Computed values

[r2SCAN] cubic CoPdZn₂ [#225]: site magnetic moment (max.) = 1.65 Bohr magnetons, J_s = 0.00 T, absolute value of the spin polarization at E_F = 0.00 %, energetic preference for ferromagnetism over the lowest-lying alternative ordering = -93 meV per magnetic atom
[r2SCAN] tetragonal MnRhAuAl₂ [#107]: site magnetic moment (max.) = 3.72 Bohr magnetons, J_s = 0.00 T, absolute value of the spin polarization at E_F = 0.00 %, energetic preference for ferromagnetism over the lowest-lying alternative ordering = -6 meV per magnetic atom
[r2SCAN] cubic Fe₄CoNi₃ [#229]: site magnetic moment (max.) = 3.11 Bohr magnetons, J_s = 2.07 T, absolute value of the spin polarization at E_F = 78 %
[r²SCAN+U] monoclinic AgV₂O₅ [#14]: site magnetic moment (max.) = 0.72 Bohr magnetons, J_s = 0.00 T, energetic preference for ferromagnetism over the lowest-lying alternative ordering = -5 meV per magnetic atom